Computed values

compound & symmetry & system & method & result \\
\hline
B2 NiAl & Pm-3m & Si substituting for Ni, 1 in 16 & DFT-HSE06 & DOS within ~0.4 eV of E$_{F}$ 0.262 states/eV per atom \\
TaMoS$_{3}$Se & Cm & - & rev-vdW-DF2 & V/N 19 Å³ per atom \\
RbTlIn2I4 & P2/m & - & optB88-vdW & G$_{H}$ 5.85 GPa; Young's modulus (Voigt–Reuss–Hill average) 15.57 GPa; ν$_{H}$ 0.331; longitudinal wave velocity of the polycrystalline aggregate 2.210 km/s; polycrystalline transverse sound velocity 1.112 km/s; elastic Debye temperature θ$_{D}$ 104.3 K \\
Ir2Rh & I41/amd & - & DFT-r2SCAN & a-axis lattice constant 3.829 angstrom; c-axis lattice parameter 22.96 angstrom; D$_{calc}$ 19.23 g cm⁻³; average nearest-neighbor distance 2.691 angstrom; smallest interatomic separation 2.688 angstrom \\
ordered PtNi$_{3}$Ge$_{1.5}$Si$_{2.5}$ & Pm & - & SG4 & DOS within ~0.4 eV of E$_{F}$ 0.323 states/eV per atom \\
La$_{2}$IrGe$_{3}$ & P6/mmm & point defect Cu$_\text{Ir}$, substituted fraction x = 1/4 & PET-MAD-S 1.6 (machine-learned potential) & ΔE$_{sub}$ 0.7 eV \\
Ca$_{2}$HfPt$_{7}$P$_{3}$ & I$\bar{4}$m2 & point defect Ca$_\text{i}^{×}$, 26-atom supercell, elemental reference states & DFT-r2SCAN & formation energy 1.0 eV \\
Sc8Se3S4 & C2/m & - & DFT-PBEsol & DOS within ~0.4 eV of E$_{F}$ 0.506 states/eV per atom \\